| Formula | Space group | Case | Functional | Remark | Result |
|---|---|---|---|---|---|
| rock-salt SrSe | Fm$\bar{3}$m | selenium-site bromine | hybrid DFT (HSE06) | further charges may be stable | transition level above valence band (+1/0) 3.02 eV; transition level below conduction band (+1/0) 0.05 eV |
| c-BN | - | carbon-carbon pair (C$_{\mathrm{B}}$–C$_{\mathrm{B}}$) | DFT (r2SCAN) | some electrons of C_B–C_B(-4) may be the host's own; C_B–C_B(-4) may not be converged | transition level above valence band (0/-4) 4.91 eV |
| As2 Ga2 Sr1 | P2/m | arsenic-site tin, 2n site at (0.26, 0.5, 0.53) | r2SCAN with HSE06 band edges | - | transition level above valence band (0/-1) 0.01 eV; transition level below conduction band (0/-1) 0.81 eV |
| K1 La1 Te2 | R$\bar{3}$m | tellurium-site fluorine | hybrid DFT (HSE06) | - | transition level above valence band (+1/0) 2.14 eV; transition level below conduction band (+1/0) 0.06 eV |
| Aurivillius-phase SrBi2Ta2O9 | Cmc21 | F on O's site, site 4a at 0 0.21 0.48 | r2SCAN with HSE06 band edges | - | transition level above valence band (+1/0) 3.75 eV; transition level below conduction band (+1/0) 0.00 eV |
| Ag1 Cd2 Ga1 S4 | I$\bar{4}$2m | cadmium on the gallium site | r2SCAN with HSE06 band edges | - | transition level above valence band (0/-1) 0.18 eV; transition level below conduction band (0/-1) 1.92 eV |
| Be2 N3 P1 | Cmc2$_{1}$ | nitrogen-site carbon, position 4a, x/a = 0, y/b = 0.35, z/c = 0.86 | r2SCAN with HSE06 band edges | - | transition level above valence band (+1/0) 0.57 eV; transition level below conduction band (+1/0) 5.75 eV; transition level above valence band (0/-1) 1.88 eV; transition level below conduction band (0/-1) 4.45 eV |
| α-Bi$_{2}$Mo$_{3}$O$_{12}$ | - | bismuth on the molybdenum site, 4e site (0.04, 0.61, 0.42) | r2SCAN with HSE06 band edges | - | transition level above valence band (0/-1) 0.90 eV; transition level below conduction band (0/-1) 2.78 eV |
| Sr3In2P4 | Pnnm | Li on Sr's site, site 4g at 0.29 0.2 0 | DD-RSH-CAM | - | transition level above valence band (0/-1) 0.02 eV; transition level below conduction band (0/-1) 1.41 eV |
| RbIn5S8 | C2/m | interstitial Rb | r2SCAN with HSE06 band edges | - | transition level above valence band (+1/0) 2.33 eV; transition level below conduction band (+1/0) 0.01 eV |
| Cd2 Na14 O9 | P$\bar{3}$ | oxygen-site vacancy, position 1a, x/a = 0, y/b = 0, z/c = 0 | DD-RSH-CAM | further charges may be stable | transition level above valence band (+2/+1) 2.84 eV; transition level below conduction band (+2/+1) 2.03 eV; transition level above valence band (+1/0) 3.88 eV; transition level below conduction band (+1/0) 0.99 eV |
| BaZn(BO3)F | P-6 | Zn vacancy | hybrid DFT (HSE06) | - | transition level above valence band (-1/-2) 1.71 eV; transition level below conduction band (-1/-2) 3.76 eV |
| In2 O5 Sn1 | Cmcm | tin-site vacancy | hybrid DFT (HSE06) | - | transition level above valence band (+1/0) 1.27 eV; transition level below conduction band (+1/0) 1.66 eV; transition level above valence band (0/-1) 1.46 eV; transition level below conduction band (0/-1) 1.47 eV |
| La3SbO3 | C2/m | N on O's site, site 4i at 0.34 0 0.99 | r2SCAN with HSE06 band edges | Its formation energy is below zero at every Fermi level, so either the crystal takes up this defect in bulk, or a competing phase that would limit it isn't listed | transition level above valence band (0/-1) 0.01 eV; transition level below conduction band (0/-1) 1.29 eV |
| Ge4 Se9 | Pca2$_{1}$ | selenium-site vacancy, position 4a, x/a = 0.15, y/b = 0.3, z/c = 0.09 | r2SCAN+rVV10 with HSE06 band edges | further charges may be stable | transition level above valence band (0/-1) 1.71 eV; transition level below conduction band (0/-1) 0.57 eV; transition level above valence band (-1/-2) 1.86 eV; transition level below conduction band (-1/-2) 0.41 eV |
| alpha-PbO | P4/nmm | oxygen-site carbon | DD-RSH-CAM | further charges may be stable | transition level above valence band (-1/-2) 1.86 eV; transition level below conduction band (-1/-2) 0.51 eV |
| As2 Ca1 Zn2 | P$\bar{3}$m1 | arsenic-site oxygen | r2SCAN with HSE06 band edges | - | transition level above valence band (+1/-1) 0.56 eV; transition level below conduction band (+1/-1) 0.72 eV |
| H1 Li1 O3 P1 Tl1 | C2 | lithium-site vacancy | r2SCAN+rVV10 with HSE06 band edges | further charges may be stable | transition level above valence band (0/-1) 1.43 eV; transition level below conduction band (0/-1) 3.71 eV; transition level above valence band (-1/-2) 4.89 eV; transition level below conduction band (-1/-2) 0.24 eV |
| Ba1 O5 Pt1 Sm2 | P4/mbm | oxygen-site nitrogen, 8k position, fractional coordinates 0.36, 0.86, 0.26 | DD-RSH-CAM | 4f levels left out | transition level above valence band (+1/0) 1.53 eV; transition level below conduction band (+1/0) 3.33 eV; transition level above valence band (0/-1) 2.13 eV; transition level below conduction band (0/-1) 2.72 eV |
| TeO2 | C2/c | interstitial O | r2SCAN+rVV10 with HSE06 band edges | further charges may be stable | transition level above valence band (0/-2) 2.00 eV; transition level below conduction band (0/-2) 1.77 eV |
| In2 Se6 Zn3 | R3 | selenium-site vacancy, position 3a, x/a = 0, y/b = 0, z/c = 0.3 | DD-RSH-CAM | further charges may be stable | transition level above valence band (+2/0) 1.46 eV; transition level below conduction band (+2/0) 0.85 eV |
| Cu2 Mg1 S4 Ti1 | I$\bar{4}$2m | titanium-site niobium | r2SCAN with HSE06 band edges | further charges may be stable | transition level above valence band (+1/0) 1.42 eV; transition level below conduction band (+1/0) 0.52 eV |
| Se1 Zn1 | - | vacancy-vacancy pair (V$_{\mathrm{Zn}}$–V$_{\mathrm{Zn}}$) | hybrid DFT (HSE06) | v_Zn–v_Zn(0) can rearrange into a lower defect; the host may rearrange around v_Zn–v_Zn(0); v_Zn–v_Zn can rearrange into a lower defect | transition level above valence band (0/-2) 0.95 eV; transition level below conduction band (0/-2) 1.47 eV |
| Ge3SeS2 | P21/m | V on Ge's site, site 2e at 0.26 0.25 0.49 | hybrid DFT (HSE06) | - | transition level above valence band (0/-2) 0.84 eV; transition level below conduction band (0/-2) 0.06 eV |
| wurtzite GaN | P63mc | B on Ga's site next to interstitial N | hybrid DFT (HSE06) | - | transition level above valence band (+3/+2) 0.25 eV; transition level below conduction band (+3/+2) 2.95 eV; transition level above valence band (+2/+1) 0.90 eV; transition level below conduction band (+2/+1) 2.30 eV; transition level above valence band (+1/0) 1.48 eV; transition level below conduction band (+1/0) 1.72 eV |
| Cu2 S2 Se2 Si1 Zn1 | C2 | silicon-site aluminum | r2SCAN with HSE06 band edges | - | transition level above valence band (0/-1) 0.11 eV; transition level below conduction band (0/-1) 1.95 eV |
| Ca2 Ge1 | Fm$\bar{3}$m | calcium-site yttrium | hybrid DFT (HSE06) | - | transition level above valence band (+1/0) 1.01 eV; transition level below conduction band (+1/0) 0.02 eV |
| Cu2 Te3 Ti1 | C2/m | titanium-site vacancy | r2SCAN with HSE06 band edges | - | transition level above valence band (0/-1) 0.01 eV; transition level below conduction band (0/-1) 0.38 eV; transition level above valence band (-1/-2) 0.05 eV; transition level below conduction band (-1/-2) 0.34 eV |
| Ga1 In1 O4 Zn1 | P2/m | lithium-vacancy pair (Li$_{\mathrm{Zn}}$–V$_{\mathrm{Ga}}$), ordered alloy phase | PBE0 | the host may rearrange around Li_Zn–v_Ga(+1); Li_Zn–v_Ga(0) can rearrange into a lower defect; Li_Zn–v_Ga can rearrange into a lower defect | transition level above valence band (+1/0) 1.24 eV |
| Ba1 K1 O7 Si2 Y1 | P2$_{1}$/c | oxygen-site fluorine, 4e site (0.26, 0.54, 0.63) | hybrid DFT (HSE06) | - | transition level above valence band (+1/-1) 5.31 eV; transition level below conduction band (+1/-1) 1.18 eV |
| Ge1 Pd1 S2 Se1 | C2/m | germanium on the palladium site | r2SCAN+rVV10 with HSE06 band edges | further charges may be stable | transition level above valence band (+1/0) 0.66 eV; transition level below conduction band (+1/0) 1.38 eV |
| orthorhombic MgGeN$_{2}$ | Pna2$_{1}$ | nitrogen-site vacancy, position 4a, x/a = 0.1, y/b = 0.14, z/c = 0.41 | hybrid DFT (HSE06) | - | transition level above valence band (0/-1) 3.32 eV; transition level below conduction band (0/-1) 0.82 eV |